First-principles data

the fcc Ir(111)/N-terminated rocksalt TiN(111)/fcc Ir(111) heterostructure with a TiN thickness of 7 atomic planes (stacking sequence from the bottom, 16:13:16 surface-cell match, coherency strain at most 0.5%, relative azimuthal rotation of close-packed rows between neighbours 14° then 14°, twin relationship between the leads) was studied in DFT (r2SCAN) (remark: an idealized interface; a lower structure may exist), where its interfacial interlayer distance at the lower Ir/TiN interface equals 1.88 Å, its shortest Ir-N contact at the bottom TiN-on-Ir interface equals 1.99 Å and its shortest Ir-Ti contact at the bottom TiN-on-Ir interface equals 2.89 Å. the junction of two (111)-oriented face-centered cubic aluminum crystals separated by 4 atomic planes of (110)-oriented body-centered cubic tantalum (stacking sequence from the bottom, 6:5:6 surface-cell match, coherency strain at most 3.1%, relative azimuthal rotation of close-packed rows between neighbours 19° then 19°, twin relationship between the leads) was studied in DFT (r2SCAN) (remark: an idealized interface), where its interlayer separation d (Ta/upper Al) equals 2.15 Å and its minimum Ta–Al distance between the Ta and the top Al equals 2.72 Å. Within DFT (r2SCAN), the bcc Mo(110) / Ir2Si-terminated MnP-type IrSi(101) junction (bottom-up, matched 15:4 in-plane cells, ≤ 2.7% lattice strain, aligned close-packed directions) (remark: an idealized interface; a lower structure may exist) is found to have a d⊥ between lower Mo and upper IrSi of 2.32 Å, a smallest Mo–Si spacing between the lower Mo and the upper IrSi of 2.56 Å and a smallest Mo–Ir spacing between the lower Mo and the upper IrSi of 2.54 Å. Within DFT (r2SCAN), the contact between (111)-oriented fcc Ir and (110)-oriented CsCl-type IrAl (bottom-up, matched 15:8 in-plane cells, ≤ 1.9% lattice strain, aligned close-packed directions) (remark: an idealized interface) is found to have a d⊥ between lower Ir and upper IrAl of 2.25 Å, a smallest Ir–Al spacing between the lower Ir and the upper IrAl of 2.54 Å and a shortest Ir-Ir distance (between the lower Ir and the upper IrAl) of 2.68 Å. Within DFT (r2SCAN), the interface between fcc Ir(111) and C40-type TaSi₂(0001) (bottom-up, matched 3:1 in-plane cells, ≤ 0.7% lattice strain, aligned close-packed directions) (remark: an idealized interface) is found to have a d⊥ between lower Ir and upper TaSi₂ of 2.11 Å, a smallest Ir–Si spacing between the lower Ir and the upper TaSi₂ of 2.36 Å and a smallest Ir–Ta spacing between the lower Ir and the upper TaSi₂ of 2.67 Å. Within DFT (r2SCAN), the fcc Cu(111) / 1 atomic plane of bcc W(110) / fcc Cu(111) junction (written from the bottom layer up, lattice-matched with 9:7:9 surface cells, strains up to 1.7%, close-packed rows misoriented by 7° at the lower interface and 7° at the upper, upper lead in the same crystal orientation as the lower) (remark: an idealized interface) is found to have an interlayer separation d (W/upper Cu) of 2.22 Å and a minimum W–Cu distance between the W and the top Cu of 2.60 Å.